First-principles data

harmonic transition-state theory on optB88-vdW//rev-vdW-DF2 predicts that C2H5* → C2H4* + H* on the Al-terminated Al3Ta(110) surface (remark: the same calculation in rev-vdW-DF2 missed its lab check on barriers) has a log₁₀ of the forward rate constant kf (s⁻¹) at 200 °C of 0.6, a log₁₀ of the forward rate constant kf (s⁻¹) at 300 °C of 2.7, a log₁₀ of the forward rate constant kf (s⁻¹) at 400 °C of 4.3 and a log10 of the reverse rate constant in s⁻¹ at 300 °C, per site at unit coverages of 9.0.